First-principles data

| compound | functional | remark | work function of the surface before the arrival of O2 [eV] |
|---|---|---|---|
| O2 on Re(0001) with 1/4 ML O* | r2SCAN (VASP, free layers: 2, k points: 12, layers: 4) | may be unconverged | 5.10 |